Computed values

| Formula | Space group | System | Theory | Remark | Result |
|---|---|---|---|---|---|
| TaN | Fm-3m | free-standing [110] nanowire (d = 0.78 nm), longitudinal transport at 300 K, one 14-atom Ta7N7 unit per period | RPBE on rescaled r2SCAN geometries | not checked against measurements | conductance in the ballistic limit (Fermi energy shifted by -0.2 eV) 2.84 G₀; conductance in the ballistic limit (Fermi energy shifted by -0.1 eV) 2.99 G₀; conductance in the ballistic limit (Fermi energy shifted by +0.1 eV) 3.04 G₀; conductance in the ballistic limit (Fermi energy shifted by +0.2 eV) 3.45 G₀ |
| ZrAl3 | I4/mmm | free-standing [100] nanowire (d = 0.81 nm), D0_23, 12-atom axial repeat (Al9Zr3), T = 300 K, axial transport | RPBE on rescaled r2SCAN geometries | not checked against measurements; functionals differ widely on its moments; its moments gain little, and may vanish with more k-points | ballistic Landauer conductance 4.65 G₀; ballistic conductance per unit area 0.683 ×10¹⁵ S/m²; ballistic conductance per area normalized to the bulk value 1.60; electrical conductivity normalized to the bulk value for the same constant relaxation time 0.728; relative contribution of the majority spin channel to the total ballistic conductance 50 % |